Simulation summary

amorphous In-Ga-O with In:Ga = 2:1, Ga atom (bonded to 4 O at 1.80 to 1.88 Å), defect-free, quenched sample 3 | LAK on r2SCAN geometries (remark: such values missed their lab check; a learned potential made the glass) | quadrupole coupling C_Q of ⁷¹Ga: 22.2 MHz